DFT results

trigonal Li4S3O (space group P3m1, No. 156) was studied in PBEsol, where its ω_max(Γ) of the simulation cell equals 655.3 cm-1 and its harmonic average of the effective mass of holes over crystal directions equals 1.001 mₑ.

Within PBE, monoclinic In4AsPSb2 (space group Pm, No. 6) is found to have an ω_max(Γ) of the simulation cell of 281.7 cm-1 and a mixing energy relative to In2AsSb and In2PSb in the Pmn21 structure of 1.317 meV/atom.